With r2SCAN+rVV10, we obtain for the etch step (*O)SiF3 + HF(g) + NH3(g) → *OH + NH3(g) + SiF4(g) (HF breaking the last Si-O back bond, with NH3 as the proton's relay; once the site has reacted with 1 HF) on α-quartz SiO2(0001) with 9.7 geminal silanols per nm² (1.44 nm² cell) a length of the newly formed O-H bond in the product of 0.98 Å.